First-principles data

Calculations on a (110)-cut slab of VO2 (about 13 Å thick) with DFT (PBEsol) yield a lattice constant a of 2.801 Å, a lattice constant b of 6.416 Å, a mean distance to the nearest neighbour of 1.829 Å and a height between the outermost atoms of 12.34 Å.

With DFT (PBEsol), we obtain for Fe7Co5Pd2 (P4/mmm) a lattice constant a of 2.737 Å and a lattice constant c of 21.77 Å.

With r2SCAN meta-GGA, we obtain for the point defect In_Si (site 3 of 4) in 8H-SiC (P6_3mc) (12.5% In) a lattice constant a of 3.111 Å, a lattice constant c of 20.93 Å, a mean distance from the doped site to its 4 nearest neighbours of 2.175 Å and a change in volume per atom of 6.096 %.

Calculations on In3AlPAs3 (Pmm2) with r2SCAN meta-GGA yield a lattice constant a of 4.191 Å, a lattice constant b of 4.208 Å and a lattice constant c of 11.90 Å.

With r2SCAN meta-GGA, we obtain for CuInAl (Ima2) a lattice constant a of 5.043 Å, a lattice constant b of 6.406 Å and a lattice constant c of 6.314 Å.

With r2SCAN meta-GGA, we obtain for Hf substituting for Ta in L12 TaCo3 (Pm-3m) (1 in 8) a lattice constant a of 3.608 Å, a mean distance from the doped site to its 12 nearest neighbours of 2.582 Å and a change in volume per atom of 0.647 %.

With r2SCAN meta-GGA, we obtain for Br substituting for S (next to 4 Cd) in Cd4ZnS4Te (I-4m2) (1 in 12) a lattice constant a of 4.223 Å, a lattice constant c of 29.84 Å, a mean distance from the doped site to its 4 nearest neighbours of 2.876 Å and a change in volume per atom of 2.940 %.

With r2SCAN meta-GGA, we obtain for VMnCoSi (F-43m) (remark: doubtful) a lattice constant a of 5.624 Å.